formula & functional & remark & result \\
\hline
amorphous Sb22As18Se60 & r2SCAN with HSE06's shift & a learned potential made the glass; this method failed a lab check: Tauc gap, between like materials & calculated Tauc-plot optical bandgap 1.39 eV \\
amorphous Si–Mg–O–N (37.2 at.% Si, 2 at.% Mg, 29.8 at.% O and 31 at.% N) & r2SCAN+rVV10 & a learned potential made the glass & volumetric mass density 2.787 g/cm^3; Young's modulus 158 GPa; average coordination number of the cations 4.01; mean bond length ⟨d⟩ 1.718 Å; formation energy E_f -1.88 eV/atom \\
amorphous Y53Ta27Hf14Sr6 oxide & r2SCAN with HSE06's shift & a learned potential made the glass & calculated Tauc-plot optical bandgap 5.10 eV; RI at 633 nm 2.030 \\
amorphous Si–O–N (36 at.% Si, 48 at.% O and 16 at.% N) & r2SCAN with HSE06's shift & a learned potential made the glass & calculated Tauc-plot optical bandgap 5.71 eV; RI at 633 nm 1.589 \\
amorphous B57P24Ca19 oxide & r2SCAN with HSE06's shift & a learned potential made the glass & calculated Tauc-plot optical bandgap 7.50 eV; RI at 633 nm 1.560 \\
amorphous Ta–Hf–O (24.6 at.% Ta, 4.7 at.% Hf and 70.8 at.% O) & r2SCAN with HSE06's shift & a learned potential made the glass & calculated Tauc-plot optical bandgap 4.65 eV; RI at 633 nm 2.121 \\
amorphous SbSeS (atomic ratio Sb:Se:S = 10:63:27) & r2SCAN meta-GGA & a learned potential made the glass & ε(0) 10.4 \\
amorphous GeTeSe (atomic ratio Ge:Te:Se = 15:8:77) & r2SCAN with HSE06's shift & a learned potential made the glass; this method failed a lab check: Tauc gap, between like materials & calculated Tauc-plot optical bandgap 1.42 eV \\
amorphous Hf–Nb–La–O (24.1 at.% Hf, 5.6 at.% Nb, 3.3 at.% La and 67.1 at.% O) & r2SCAN+rVV10 & a learned potential made the glass & volumetric mass density 8.195 g/cm^3; Young's modulus 115 GPa; average coordination number of the cations 6.40; mean bond length ⟨d⟩ 2.135 Å; formation energy E_f -3.58 eV/atom \\
amorphous Al–Si–O (29.9 at.% Al, 8.4 at.% Si and 61.7 at.% O) & r2SCAN meta-GGA & a learned potential made the glass & ε(0) 7.73 \\
amorphous As46Se34S20 & r2SCAN with HSE06's shift & a learned potential made the glass & RI at 1550 nm 2.814 \\
amorphous Hf–Zr–Ta–Si–O (9.6 at.% Hf, 9.6 at.% Zr, 8.9 at.% Ta, 3.8 at.% Si and 68.2 at.% O) & r2SCAN+rVV10 & a learned potential made the glass & volumetric mass density 6.910 g/cm^3; Young's modulus 116 GPa; average coordination number of the cations 5.91; mean bond length ⟨d⟩ 2.039 Å; formation energy E_f -3.39 eV/atom \\
amorphous Sn–Ga–O (24.3 at.% Sn, 10.9 at.% Ga and 64.9 at.% O) & r2SCAN with HSE06's shift & a learned potential made the glass & RI at 633 nm 2.024 \\
amorphous Si–Ca–O (28.3 at.% Si, 7.5 at.% Ca and 64.2 at.% O) & r2SCAN with HSE06's shift & a learned potential made the glass & calculated Tauc-plot optical bandgap 6.98 eV; RI at 633 nm 1.531 \\
amorphous In–Ge–Sn–O (23.9 at.% In, 8.6 at.% Ge, 4.9 at.% Sn and 62.7 at.% O) & r2SCAN meta-GGA & a learned potential made the glass & ε(0) 13.9 \\
amorphous GeTeSe (atomic ratio Ge:Te:Se = 26:31:43) & r2SCAN+rVV10 & a learned potential made the glass & volumetric mass density 4.660 g/cm^3; Young's modulus 16.7 GPa; average coordination number Z 2.54; mean bond length ⟨d⟩ 2.490 Å; formation energy E_f -0.0928 eV/atom \\